First-principles data

| Compound | Symmetry | Case | Method | Mean outward relaxation of the nearest neighbours around the defect [Å] | Maximum change in position of a host atom [Å] |
|---|---|---|---|---|---|
| ScInAl2N4 | Pmm2 | neutral N vacancy (site 1 of 4), 32-atom cell | r2SCAN meta-GGA | 0.052 | 0.199 |
| monoclinic Al<sub>7</sub>Ga<sub>5</sub> | #12 | neutral Al vacancy (V<sub>Al</sub>) (next to 8 Al and 4 Ga), 36 atoms per supercell | r2SCAN meta-GGA | -0.207 | 2.502 |